a-SiO2 in the dried state (surface concentration of free OH: 1.4/nm²) with Si sites that are strained and exposed, reaction PH2(tBu) → C4H10P* + H* (by P-H scission, with the H going to the surface's O, opening one of the surface's Si-O bonds; PH2(tBu) = (tert-butyl)phosphine), at a gas pressure of 10 Pa, in a 1.45 nm² simulation cell by transition-state theory on optB88-vdW//r2SCAN+rVV10 (remark: r2SCAN+rVV10 missed its lab check on sticking probabilities; one patch of a glass that a learned potential made; the slab has a lower form) → Arrhenius activation energy Ea with the adsorbed state as initial state, T = 250 °C 0.86 eV, decadic logarithm of the rate coefficient in s⁻¹ for reaction out of the adsorbed state at 250 °C 4.8, common logarithm of the rate coefficient for the reverse process (per second) at 250 °C 4.0, log10(forward TOF / s⁻¹) at 250 °C, without the back reaction 3.4